vdW-DF2 run on tetragonal Ti6RuCo3Cu2 [P4mm], Fe-on-Ru substitution, 1 in 4 finished: density of states within about 0.4 eV of the Fermi energy = 1.138 states/eV per atom, DOS spin polarization near EF = 7.66 %, maximum local spin moment = 0.808 μB
r²SCAN+rVV10 run on monoclinic HfSnPt2Se8 [C2/m], neutral Se monovacancy (site 1 of 4), 24-atom cell finished: density of states within about 0.4 eV of the Fermi energy = 0.231 states/eV per atom